Calculated properties

1. wurtzite aluminium nitride, pair made of beryllium incorporated on the aluminum sublattice and germanium incorporated on the aluminum sublattice, defect charge +1, C1 point symmetry: DFT (r2SCAN) interatomic distance d_Be–N from the defect Be, averaged over 2 adjacent N atoms 1.705 Å, net μ_spin 1 μB